First-principles data

r²SCAN+rVV10 gives ordered Hg0.75Cd0.25S in I-42m, No. 121 a ρ of 6.87 g cm⁻³, a decomposition energy (negative if stable) of 35 meV/atom and a cohesive energy of the solid of 2.33 eV/atom. r²SCAN gives Y2ScIrS6 in P21/c, No. 14 a formation energy of -1.8 eV/atom.